First-principles data

* the reaction N2H4* → 2 NH2* on Ir(111) precovered with 7.8 CO per nm², 1.03 nm² cell: harmonic transition-state theory on optB88-vdW//rev-vdW-DF2 (remark: the same calculation in rev-vdW-DF2 missed its lab check on clean surfaces' barriers; the layer rearranges into a higher form than its reference, and a lower one may exist; the saddle is mainly another motion than the bond's breaking) log10 of the forward rate constant in s⁻¹ at 200 °C 9.0, log10 of the forward rate constant in s⁻¹ at 300 °C 9.9, log10 of the forward rate constant in s⁻¹ at 400 °C 10.6, log10 of the reverse rate coefficient in s⁻¹ per surface site at 300 °C, for unit coverages of the reacting species 2.2
* the reaction W(CH3)6* → W(CH2)(CH3)5* + H* on Si-terminated tetragonal WSi2(112) precovered with 4.8 CH3 per nm², 1.24 nm² cell: harmonic transition-state theory on RPBE//rev-vdW-DF2 (remark: a lower path, on which other bonds change too, may exist; may be too fast, as any rise to the separated fragments isn't counted; the reactant is unbound in this method, so this means little) log10 of the forward rate constant in s⁻¹ at 200 °C -16.9, log10 of the forward rate constant in s⁻¹ at 300 °C -11.7, log10 of the forward rate constant in s⁻¹ at 400 °C -8.0
* *(CH3)3CNH2 → *CH3C(CH2)(CH3)NH2 + *H on NH*-precovered Ru(0001), 7.9 NH* nm⁻², 1.02 nm² surface supercell: harmonic transition-state theory on rev-vdW-DF2 (remark: this method missed its lab check on clean surfaces' barriers; the layer rearranges into a higher form than its reference, and a lower one may exist; may be too fast, as any rise to the separated fragments isn't counted) log10 of the forward rate constant in s⁻¹ at 200 °C 5.5, log10 of the forward rate constant in s⁻¹ at 300 °C 6.7, log10 of the forward rate constant in s⁻¹ at 400 °C 7.6
* reaction MoO2(acac)2* → MoO2(acac)* + acac* on Mo(110) precovered with 9.1 O per nm², 1.75 nm² cell, acac: acetylacetonate: harmonic transition-state theory on RPBE//rev-vdW-DF2 (remark: the barrier may be too high, as the path starts above the reactants' lowest state; DFT didn't follow the whole path; may be too fast, as any rise to the separated fragments isn't counted) log10 of the forward rate constant in s⁻¹ at 200 °C 6.3, log10 of the forward rate constant in s⁻¹ at 300 °C 7.8, log10 of the forward rate constant in s⁻¹ at 400 °C 8.8, base-10 logarithm of the reaction probability per incident gas molecule at 300 °C, if not blocked by the layer -3.6
* the reaction Ni(dmap)2* + H* → Ni(dmap)* + Hdmap* on Ni/Si-terminated NiSi(111), Hdmap: 1-dimethylamino-2-propanol, dmap: 1-dimethylamino-2-propoxide: harmonic transition-state theory on rev-vdW-DF2 (remark: this method missed its lab check on barriers; the saddle is only one stage's, and another may be higher; the barrier may be far too high, as the path may not begin at the reactant's lowest pose; DFT didn't follow the whole path) log10 of the forward rate coefficient in s⁻¹ per surface site at 200 °C, for unit coverages of the reactants -21.0, log10 of the forward rate coefficient in s⁻¹ per surface site at 300 °C, for unit coverages of the reactants -15.2, log10 of the forward rate coefficient in s⁻¹ per surface site at 400 °C, for unit coverages of the reactants -11.1
* reaction Co(acac)2* → Co(CH3C(O)CHC(CH2)O)(acac)* + H* on Si-terminated CoSi2(111) precovered with 8.1 H per nm², 1.49 nm² cell, acac: acetylacetonate: harmonic transition-state theory on r²SCAN+rVV10//rev-vdW-DF2 (remark: the same calculation in rev-vdW-DF2 missed its lab check on clean surfaces' barriers; the layer has a lower arrangement that the search missed; may be too fast, as any rise to the separated fragments isn't counted; may be bound too weakly, as this method favours another spin) log10 of the forward rate constant in s⁻¹ at 200 °C 8.5, log10 of the forward rate constant in s⁻¹ at 300 °C 9.5, log10 of the forward rate constant in s⁻¹ at 400 °C 10.2, base-10 logarithm of the reaction probability per incident gas molecule at 300 °C, if not blocked by the layer 0.0
* elementary step CHCHCH* → C2H2* + CH* over Al/Cu-terminated η2-CuAl(001) with lattice axes ordered b < c < a: harmonic transition-state theory on rev-vdW-DF2 (remark: this method missed its lab check on barriers; the surface itself rearranges) log10 of the forward rate constant in s⁻¹ at 200 °C -9.0, log10 of the forward rate constant in s⁻¹ at 300 °C -5.2, log10 of the forward rate constant in s⁻¹ at 400 °C -2.5, log10 of the reverse rate coefficient in s⁻¹ per surface site at 300 °C, for unit coverages of the reacting species -0.6
* Al(CH3)Cl* dissociation to Al(CH3)* + Cl* at the (100) surface of rhodium: harmonic transition-state theory on optB88-vdW//rev-vdW-DF2 (remark: the same calculation in rev-vdW-DF2 missed its lab check on barriers; the path may rise further; only an estimate, as no saddle converged) log10 of the forward rate constant in s⁻¹ at 200 °C 8.1, log10 of the forward rate constant in s⁻¹ at 300 °C 8.8, log10 of the forward rate constant in s⁻¹ at 400 °C 9.3, log10 of the reverse rate coefficient in s⁻¹ per surface site at 300 °C, for unit coverages of the reacting species 4.1
* reaction Zr(C2H5)Cp2Cl* → Zr(C2H4)Cp2Cl* + H* on Al-terminated D023-ZrAl3(110): harmonic transition-state theory on r²SCAN+rVV10//rev-vdW-DF2 (remark: the same calculation in rev-vdW-DF2 missed its lab check on barriers) log10 of the forward rate constant in s⁻¹ at 200 °C 2.6, log10 of the forward rate constant in s⁻¹ at 300 °C 4.2, log10 of the forward rate constant in s⁻¹ at 400 °C 5.4, log10 of the reverse rate coefficient in s⁻¹ per surface site at 300 °C, for unit coverages of the reacting species 3.4
* the reaction CH3CH(CH3)NCCH3* → CH3C(CH3)NCCH3* + H* on Al/Cu-terminated θ-CuAl2(101): harmonic transition-state theory on RPBE//rev-vdW-DF2 log10 of the forward rate constant in s⁻¹ at 200 °C -1.1, log10 of the forward rate constant in s⁻¹ at 300 °C 1.3, log10 of the forward rate constant in s⁻¹ at 400 °C 3.0, log10 of the reverse rate coefficient in s⁻¹ per surface site at 300 °C, for unit coverages of the reacting species 6.6
* reaction Ti(Cp)* + H* → Ti* + CpH* on Si/Ti-terminated C54-TiSi2(131) (axes a < b < c): harmonic transition-state theory on r²SCAN+rVV10//rev-vdW-DF2 (remark: the same calculation in rev-vdW-DF2 missed its lab check on barriers; only an estimate, as no saddle converged) log10 of the forward rate coefficient in s⁻¹ per surface site at 200 °C, for unit coverages of the reactants -16.7, log10 of the forward rate coefficient in s⁻¹ per surface site at 300 °C, for unit coverages of the reactants -11.4, log10 of the forward rate coefficient in s⁻¹ per surface site at 400 °C, for unit coverages of the reactants -7.7, log10 of the reverse rate coefficient in s⁻¹ per surface site at 300 °C, for unit coverages of the reacting species 5.1
* reaction Ru(acac)3* → Ru(acac)2* + acac* on Al/Ru-terminated RuAl(110), acac: acetylacetonate: harmonic transition-state theory on rev-vdW-DF2 (remark: this method missed its lab check on barriers) log10 of the forward rate constant in s⁻¹ at 200 °C 8.3, log10 of the forward rate constant in s⁻¹ at 300 °C 9.0, log10 of the forward rate constant in s⁻¹ at 400 °C 9.5, log10 of the reverse rate coefficient in s⁻¹ per surface site at 300 °C, for unit coverages of the reacting species 1.0, log10 of the reactive sticking probability at 300 °C 0.0
* SiH3Cl* dissociation to SiH3* and Cl* on the Co/Si-terminated CoSi(100) surface at a preadsorbed CH2CHCH2 coverage of 3.4 nm⁻², 1.17 nm² surface supercell: harmonic transition-state theory on optB88-vdW//rev-vdW-DF2 (remark: the same calculation in rev-vdW-DF2 missed its lab check on clean surfaces' barriers; the layer rearranges into a higher form than its reference, and a lower one may exist; it may split as it lands) log10 of the forward rate constant in s⁻¹ at 200 °C 5.1, log10 of the forward rate constant in s⁻¹ at 300 °C 6.4, log10 of the forward rate constant in s⁻¹ at 400 °C 7.3
* reaction Al(EtCp)I* → AlI* + (EtCp)* on Al/Co-terminated CoAl(110): harmonic transition-state theory on rev-vdW-DF2 (remark: this method missed its lab check on barriers; an adsorbate's ring lies on the surface, and has nearly left its metal) log10 of the forward rate constant in s⁻¹ at 200 °C 7.5, log10 of the forward rate constant in s⁻¹ at 300 °C 8.4, log10 of the forward rate constant in s⁻¹ at 400 °C 9.1
* the reaction AlH3(N(CH3)3)* → AlH3* + N(CH3)3* on Al/Ir-terminated IrAl(110) precovered with 15.6 Ir per nm², 1.02 nm² cell: harmonic transition-state theory on r²SCAN+rVV10//rev-vdW-DF2 (remark: the same calculation in rev-vdW-DF2 missed its lab check on clean surfaces' barriers; a bond is so stretched that an adsorbate may be little more than its pieces; an adsorbed state may be short-lived; it may split as it lands; no saddle, and the path may rise further; may be too fast, as any rise to the separated fragments isn't counted) log10 of the forward rate constant in s⁻¹ at 200 °C -8.9, log10 of the forward rate constant in s⁻¹ at 300 °C -4.9, log10 of the forward rate constant in s⁻¹ at 400 °C -2.1
* the reaction CH2CHCH2* → CH2CHCH* + H* on Si-terminated MnP-type RhSi(011) (axes b < a < c) precovered with 6.3 Cl per nm², 1.58 nm² cell: harmonic transition-state theory on rev-vdW-DF2 (remark: this method missed its lab check on clean surfaces' barriers; the barrier may be too low, as DFT didn't follow the whole path) log10 of the forward rate constant in s⁻¹ at 200 °C 4.4, log10 of the forward rate constant in s⁻¹ at 300 °C 6.0, log10 of the forward rate constant in s⁻¹ at 400 °C 7.1, log10 of the reverse rate coefficient in s⁻¹ per surface site at 300 °C, for unit coverages of the reacting species 3.4